Calculated properties

Formula	Space group	Case	Theory	Result
Pt4GeSi3	Pm	biaxial ε∥ = +2.4%, (100) plane	DFT (PBE)	longest distance from Pt to its first shell of neighbours 3.125 Å; strain normal to the (100) plane -2.224 %
CoPtSi2	Pm	at 6 GPa	DFT (PBEsol)	longest distance from Pt to its first shell of neighbours 2.908 Å; change in volume -2.676 %
Fe2CoPt3Ni2	Pmm2	-	DFT (PBEsol)	longest distance from Pt to its first shell of neighbours 2.644 Å
Cu2CoPtAl4	Cmmm	-	DFT (PBEsol)	longest distance from Pt to its first shell of neighbours 2.964 Å
NiPtCd2Al8	P2/m	biaxial ε∥ = -0.75%, (001) plane	DFT (PBEsol)	longest distance from Pt to its first shell of neighbours 2.578 Å; strain normal to the (001) plane 0.649 %
Y3Pt2Ga9	Immm	biaxial ε∥ = +1%, (100) plane	DFT (PBE)	longest distance from Pt to its first shell of neighbours 2.642 Å; strain normal to the (100) plane -0.690 %
Pt2GeSi	Pmn21	-	DFT (PBEsol)	longest distance from Pt to its first shell of neighbours 3.053 Å
IrPtSi2	Pmn21	-0.5% [100] uniaxial strain	DFT (r2SCAN)	longest distance from Pt to its first shell of neighbours 3.006 Å; mean transverse strain 0.149 %
FePt3Ni2	P2/m	biaxial ε∥ = -0.8%, (001) plane	DFT (PBEsol)	longest distance from Pt to its first shell of neighbours 2.707 Å; strain normal to the (001) plane 0.617 %
PtNi7Si8	Cm	+3% [010] uniaxial strain	DFT (PBE)	longest distance from Pt to its first shell of neighbours 2.772 Å; mean transverse strain -1.216 %
CoPt2Ni3	Cm	biaxial ε∥ = +2.4%, (100) plane	DFT (PBEsol)	longest distance from Pt to its first shell of neighbours 2.708 Å; strain normal to the (100) plane -3.025 %
MnPt3O8	C2/m	biaxial ε∥ = +0.75%, (001) plane	DFT (PBE)	longest distance from Pt to its first shell of neighbours 2.043 Å; strain normal to the (001) plane -0.929 %
FeCoPtNi	Pmmm	-1% [010] uniaxial strain	DFT (PBEsol)	longest distance from Pt to its first shell of neighbours 2.580 Å; mean transverse strain 0.386 %
Pt3Pd4NiSi8	Pm	-1.5% [100] uniaxial strain	DFT-LDA	longest distance from Pt to its first shell of neighbours 2.894 Å; mean transverse strain 0.526 %
HfPtSe2Te2	Pm	biaxial ε∥ = -3%, (100) plane	PBE+D3(BJ)	longest distance from Pt to its first shell of neighbours 2.776 Å; strain normal to the (100) plane 3.577 %
Mn2FePtZn4	Pmmm	+1% [100] uniaxial strain	DFT (PBEsol)	longest distance from Pt to its first shell of neighbours 2.731 Å; mean transverse strain -0.364 %
TiPt3Si3Ge	Pm	-2% [010] uniaxial strain	DFT (PBE)	longest distance from Pt to its first shell of neighbours 2.966 Å; mean transverse strain 0.662 %
MgPt3N3F3	Pm	biaxial ε∥ = -2%, (001) plane	DFT (PBE)	longest distance from Pt to its first shell of neighbours 2.098 Å; strain normal to the (001) plane 0.953 %
PtNi3Ge4	Pm	biaxial ε∥ = -1%, (100) plane	DFT (PBE)	longest distance from Pt to its first shell of neighbours 2.871 Å; strain normal to the (100) plane 1.090 %
Pt2Pd2GeSi3	Pm	-1.5% uniaxial strain along [010]	DFT (PBEsol)	longest distance from Pt to its first shell of neighbours 2.963 Å; mean transverse strain 0.635 %
Fe7Pt8Ni	Cmmm	biaxial ε∥ = -3%, (001) plane	DFT (PBEsol)	longest distance from Pt to its first shell of neighbours 2.749 Å; strain normal to the (001) plane 2.467 %
Ir7Pt	Cmmm	biaxial ε∥ = -1.2%, (010) plane	DFT (r2SCAN)	longest distance from Pt to its first shell of neighbours 2.737 Å; strain normal to the (010) plane 1.050 %
FePtPdNi	Pmmm	-1% [010] uniaxial strain	DFT (PBEsol)	longest distance from Pt to its first shell of neighbours 2.680 Å; mean transverse strain 0.388 %
Fe2Pt3Ni3	Cmmm	+1.5% [010] uniaxial strain	DFT (PBE)	longest distance from Pt to its first shell of neighbours 2.700 Å; mean transverse strain -0.526 %